Calculated properties

1. Bi16Mg7ScO48 (Fmmm, orthorhombic): r²SCANh density ρ 7.88 g/cm^3, signed distance to the hull of all other phases (positive above) 23 meV atom⁻¹
2. gamma-MgH2 (Pbcn, orthorhombic): DFT-HSE06 calculated smallest direct gap 4.88 eV
3. AlTiN2 (R-3m, rhombohedral): DFT-r2SCAN calculated band-gap energy 0.00 eV
4. TiCo4Al3 (I4/mmm): r²SCAN, from the Fermi surface mean intraband plasma frequency 3.90 eV
5. Zr8C3N2 (C2/m, monoclinic), C_i: DFT-r2SCAN C–host binding energy for a single guest atom 2.22 eV, volume change on inserting one C atom 0.1 Å3, change in the cell's net magnetic moment due to a single carbon interstitial 0.00 μ_B
6. Sr3Ru2O9 (P-1, triclinic): DFT-r2SCAN density ρ 5.04 g/cm^3, signed distance to the hull of all other phases (positive above) 15 meV atom⁻¹, crystal binding energy relative to isolated atoms 5.12 eV/atom
7. SmCuS2 (P21/c, monoclinic): DFT-r2SCAN density ρ 5.97 g/cm^3, signed distance to the hull of all other phases (positive above) -31 meV atom⁻¹
8. (010) Ni5Ge3 surface (C2/c, monoclinic), without spin polarization: DFT-r2SCAN electron work function 4.77 eV